{"compound": "TaAlO₄", "space_group": "P2/c, monoclinic", "method": "PBEsol", "remark": "doubtful: it includes the strain energy of another functional's geometry", "structural energy difference relative to the P4̄m2 form [meV per atom]": -186.2}
{"compound": "ZrHfO₄", "space_group": "P2₁/c, monoclinic", "method": "r²SCAN", "remark": "doubtful: it includes the strain energy of another functional's geometry", "structural energy difference relative to the P4̄m2 form [meV per atom]": 8.23}
{"compound": "Zn2SeTe", "space_group": "R3m", "method": "PBEsol", "structural energy difference relative to the P4̄m2 form [meV per atom]": 4.47}
{"compound": "wolframite-type ScTaO4", "space_group": "P2/c", "method": "RPBE", "remark": "doubtful: it includes the strain energy of another functional's geometry", "structural energy difference relative to the P4̄m2 form [meV per atom]": -157.5}
{"compound": "Cd₂SeTe", "space_group": "P3m1, trigonal", "method": "SCAN", "remark": "doubtful: it includes the strain energy of another functional's geometry", "structural energy difference relative to the P4̄m2 form [meV per atom]": 6.08}
{"compound": "ZnMgO₂", "space_group": "P3m1, trigonal", "method": "LDA+U", "structural energy difference relative to the P4̄m2 form [meV per atom]": -14.44}
{"compound": "M'-type TaLuO₄", "method": "SevenNet-0 (machine-learned potential)", "remark": "doubtful: it relaxed to a cell whose proportions differ from the given one's by over 8%", "structural energy difference relative to the P4̄m2 form [meV per atom]": -193.5}
{"compound": "M-YTaO4", "space_group": "C2/c", "method": "PBEsol", "structural energy difference relative to the P4̄m2 form [meV per atom]": -190.3}
{"compound": "NbYO₄", "space_group": "P4/nbm, tetragonal", "method": "PBEsol", "structural energy difference relative to the P4̄m2 form [meV per atom]": -203.9}